bcc Fe by r2SCAN → magnetic moment 2.65 Bohr magnetons per atom [lab value: saturation moment per atom 2.218 μB]
IrSbTe [P213] by r2SCAN+D4 → magnetic moment 0.00 Bohr magnetons per atom
TiNiP2 [P63/mmc] by r2SCAN → magnetic moment 0.00 Bohr magnetons per atom
pyrochlore Tl2Pt2O7 by r2SCAN → magnetic moment 0.00 Bohr magnetons per atom
Pr2O2(CO3) [Fmm2] by r2SCAN (remark: 4f moments left out) → magnetic moment 0.00 Bohr magnetons per atom
SrMgBi2 [I4/mmm] by r2SCAN+rVV10 → magnetic moment 0.00 Bohr magnetons per atom
ThCu3 [Cmcm] by vdW-DF-cx → magnetic moment 0.00 Bohr magnetons per atom
CsCl-type LaZn [Pm-3m] by r2SCAN → magnetic moment 0.00 Bohr magnetons per atom